Computed values

r2SCAN meta-GGA predicts that an O atom (bonded to 3 In and 1 Zn; 3.77 Å from the defect) at an O vacancy holding one H (charge +1; as H on metal; the missing O was bonded to 2 Ga and 1 Zn; nearest metals Ga at 1.8 Å, Ga at 2.0 Å, Zn at 2.7 Å, Zn at 2.9 Å and Zn at 3.2 Å) in amorphous InGaZnO4 (cooled at 3 K/ps) (remark: not checked against measurements; a learned potential made the glass; without the cell's charged background, about 0.2 eV higher per unit of positive charge; with the core hole its sign may differ) has an initial-state O 1s binding energy relative to the average for oxygen in the defect-free film of 0.49 eV and an initial-state O 1s core-level binding energy shift relative to the same atom in the defect-free structure of 0.04 eV. TASK gives interstitial H near the interface of SiO2 on Si0.75Ge0.25(110) strained to Si (5.2 Å into the amorphous SiO2 from interface 2, bonded to 1 O at charge +1, bonded to 1 Si at charge -1) (remark: one site in one model; its depth differs with its charge; the same calculation in HSE06 missed its lab check) a (+1/-1) charge transition level above the VBM of Si0.75Ge0.25 of 0.68 eV. ωB97M-V//ωB97X-D3(BJ) predicts that the gas-phase dissociative electron attachment e⁻ + IrMeF2 → IrF2⁻ + CH3 (remark: not checked against measurements) has a thermochemical threshold E_th(0 K) of -0.15 eV. ωB97M-V/SMD//B3LYP-D4 predicts that the intermediate of the Ga(OH)2(H2O)-NH2 + HCl reaction (GaN cluster model, Ga–N cleavage, in water) (3 further explicit waters, etchant at 1 mol/L, its parts already together, a path on which the metal first binds the new group; at this point: with the bond whole and a new group other than water on the metal) has a Wiberg bond order (WBO) of the gallium–nitrogen bond to the leaving group of 0.50, an IAO partial charge of the central Ga of 1.23 e, a net atomic charge of the leaving N from IAO population analysis of -0.79 e and a Ga-Cl WBO (newly formed bond) of 0.84. HSE06 hybrid DFT predicts that monoclinic Os4Al13 (C2/m) (crystal structure from r²SCAN, cell edges b, c, a in order of increasing length) has a ratio λ/⟨σ⟩ of mean free path to direction-averaged conductivity (constant λ) of 26.0 ×10⁻¹⁶ Ω m². harmonic transition-state theory on optB88-vdW//rev-vdW-DF2 gives Rh(CH2CHCH2)* → Rh* + CH2CHCH2* on Rh(111) with 11.9 preadsorbed O atoms per nm² (simulation cell of 1.01 nm² in the surface plane) (remark: the same calculation in rev-vdW-DF2 missed its lab check on clean surfaces' barriers; the layer rearranges into a higher form than its reference, and a lower one may exist; the barrier may be too high, as the path starts above the reactants' lowest state) a decadic logarithm of the forward rate coefficient in s⁻¹ at 200 °C of -10.8, a decadic logarithm of the forward rate coefficient in s⁻¹ at 300 °C of -6.7, a decadic logarithm of the forward rate coefficient in s⁻¹ at 400 °C of -3.8 and a lg(k_rev/s⁻¹) at 300 °C, site-normalised, unit coverages of 1.4. r2SCAN meta-GGA predicts that Ti at the Σ13(510)[001] symmetric tilt GB in bcc Mo (substitutional at Mo site, 1.32 solute atoms/nm²) has a nearest-neighbor Ti-Mo distance (shortest) of 2.94 angstrom, a Bader charge on the titanium solute of 1.26 e and an additional expansion perpendicular to the boundary plane vs. the clean boundary of 0.03 angstrom. HSE06 ΔSCF on r2SCAN+rVV10 geometries predicts that a Si atom (in F2Si; bonded to 2 F, and to Si and Ge of the surface) of reacted SiF2 (inserted into a surface Ge-Si bond) on Si0.5Ge0.5(100)-(2×1), with one H on each dimer atom (coverage 0.82 per nm²) (remark: its lab check passed, but had no case like this; one random arrangement of the alloy; other products may be lower) has a Si 2p3/2 binding energy (referenced to the vacuum level of the adsorbate-free surface, calibrated to one measured line) of 106.34 eV and a XPS chemical shift of Si 2p3/2 from the substrate component of 2.34 eV. ωB97M-V//ωB97X-D3(BJ) predicts that the gas-phase dissociation Ru(allyl)I⁻ → RuI⁻ + allyl (remark: not checked against measurements) has an energy change on dissociation at 0 K of 3.41 eV. ωB97X-D3(BJ) gives the reactant-side complex along the gas-phase abstraction path from WCl6 + SiCl3 to WCl5 + SiCl4 (multiplicity = 2) a tungsten–chlorine distance for the bond that the reaction cleaves of 2.27 angstrom, a Mayer bond order (MBO) of the W–Cl bond cleaved during the reaction of 1.15, a Si-Cl internuclear distance for the bond formed in going from reactants to products of 3.82 angstrom and a Mayer bond order of the Si–Cl bond formed in the reaction of 0.00. RPBE on rescaled r2SCAN geometries predicts that a free-standing 1.21 nm thick (110) film of NiAl (Pm-3m) (6 atomic layers, with 8.6 N atoms/nm² adsorbed in an ordered layer on the top face, 300 K, current along [1-10]) (remark: not checked against measurements) has a ballistic Landauer conductance per width of 8.15 G₀/nm, a ballistic electrical conductance divided by cross-section area of 0.510 ×10¹⁵ S/m², an area-normalized ballistic conductance relative to bulk of 0.512, a σ/σ_bulk (same constant τ) of 0.270 and a ballistic conductance normalized to the clean-film value in the same crystallographic direction of 0.586. HISS predicts that a Si dangling bond (backed by three Si, a centre of the Pb family) near the interface of nitrogen-incorporated SiO2 on Si(110) (distance from interface 1 into the Si: 0.8 Å) (remark: one site in one model; the same calculation in HSE06 failed its lab check) has an effective correlation energy U (negative for negative-U behavior), charge state 0 of 1.13 eV. HSE06 + Boltzmann transport with a constant mean free path gives tetragonal Ca7Ni4Sn13 (P4/m) (structure optimized with r2SCAN) (remark: the same calculation in r2SCAN missed its lab check; so anisotropic that a polycrystal's value can lie far from the mean) an ordinary R_H at 295 K (H ∥ a, low-field limit, negative if electron-like) of 3.09 ×10⁻¹⁰ m³/C, a low-field ordinary Hall coefficient R_H at 295 K for B ∥ c of 38.0 ×10⁻¹⁰ m³/C and a 295 K ordinary Hall coeff. (low field, avg. over directions, − for electrons, + for holes) of 14.7 ×10⁻¹⁰ m³/C. ωB97X-D3(BJ) gives gaseous RuBr2(CO) (name: dibromo(carbonyl)ruthenium) a zero-point energy of 0.271 eV, a harmonic wavenumber of the lowest-frequency vibration of 39 cm^-1 and a largest harmonic wavenumber of 2167 cm^-1. rev-vdW-DF2 predicts that tetragonal Hf5Si4 (P41212) has an enthalpy of formation of -0.8 eV atom⁻¹. scalar-relativistic PBE0 predicts that the Lu + Tl system (two neutral atoms in free space) (lowest state found, E(AB) − E(A) − E(B)) (remark: not checked against measurements; lacks spin-orbit coupling, which matters here) has an E_int at R = 1.2 Å of 132.5 eV, an E_int at R = 1.3 Å of 87.93 eV, an E_int at R = 1.4 Å of 59.12 eV, an E_int at R = 1.5 Å of 39.96 eV, an E_int at R = 1.6 Å of 27.03 eV and an E_int at R = 1.8 Å of 12.21 eV. transition-state theory on r2SCAN+rVV10 predicts that the etch step (*Si)SiCl3 + Cl2(g) → *SiCl + SiCl4(g) (Cl2 breaking the last Si-Si back bond) on Si(111) capped by a monolayer of H, one on each topmost Si (lateral cell area of 1.15 nm²) (remark: this method missed its lab check on barriers; a lower path may exist) has a log10 of the rate in s⁻¹ at which a free site reacts over the barrier with the gas at 1 Torr, 25 °C of -13.0, a log10 of the rate in s⁻¹ at which a free site reacts over the barrier with the gas at 1 Torr, 250 °C of -6.4, a log10 of the rate in s⁻¹ at which a free site reacts over the barrier with the gas at 1 Torr, 600 °C of -2.8, a log10 k_ads→TS (s⁻¹) at 25 °C, adsorbed state as reactant of -7.1, a log10 k_ads→TS (s⁻¹) at 250 °C, adsorbed state as reactant of 1.1 and a log10 k_ads→TS (s⁻¹) at 600 °C, adsorbed state as reactant of 5.5. DFT (PBEsol) predicts that the asymmetric 40° grain boundary (8 -5 2)/(1 -3 1) in L10 TiAl (remark: not checked against measurements; sensitive to the k-points) has an excess energy of the grain boundary per unit area of 1.13 J m⁻². ωB97M-V//ωB97X-D3(BJ) predicts that gaseous W(CO)3(N2) (name: tricarbonyl(dinitrogen)tungsten) (remark: not checked against measurements) has an E(neutral) − E(anion) with both at the neutral equilibrium geometry of 1.56 eV, an EA (adiabatic) of 1.70 eV and a vertical electron detachment energy of the anion of 2.23 eV. DFT-LDA predicts that Zn-Mo co-doped wurtzite AlN with 37.5% Zn and 12.5% Mo on the cation sites (fully relaxed Al24Zn18Mo6N48 supercell, one special quasi-random structure) (remark: not checked against measurements; only r2SCAN+rVV10 found the lowest electronic state; an electronic state is unsure) has a cell parameter a of 3.173 angstrom and a c-axis lattice parameter of 5.057 angstrom. RPBE on rescaled r2SCAN geometries gives a freestanding 0.44 nm thick membrane with (0001) surface orientation, made of hexagonal NbSi2 (P6222) (2-atomic-layer-thick film) (remark: this method missed its lab check on elements' work functions) an electron work function of 4.24 eV. r2SCAN meta-GGA predicts that cubic ScNi2Ga (Fm-3m) (remark: not checked against measurements) has a Ga-p fraction of the projected DOS at the Fermi energy of 18 %. r2SCAN+rVV10 predicts that the reaction P-O + H2O → P-OH + H-O of one molecule with one P-O bond in amorphous Si28B6P4O75 (BPSG, 3 B : 2 P : 14 Si) (at one P–O–Si linkage of 122° chosen for a low-energy product, scissile bond 1.58 Å, 4 O around the attacked P, 1 P and 1 Si around the leaving O) (remark: this method missed its lab check on reaction energies; the glass is a bond-switching model; other bonds change too) has an energy of the product minus that of the free molecule plus the empty glass of -0.76 eV. harmonic transition-state theory on optB88-vdW//rev-vdW-DF2 gives the reaction Mo(OH)* → Mo* + OH* on Mo/Si-terminated tetragonal MoSi2(110) (remark: the same calculation in rev-vdW-DF2 missed its lab check on barriers) a decadic logarithm of the forward rate coefficient in s⁻¹ at 200 °C of 2.2, a decadic logarithm of the forward rate coefficient in s⁻¹ at 300 °C of 3.9, a decadic logarithm of the forward rate coefficient in s⁻¹ at 400 °C of 5.0 and a lg(k_rev/s⁻¹) at 300 °C, site-normalised, unit coverages of 10.7.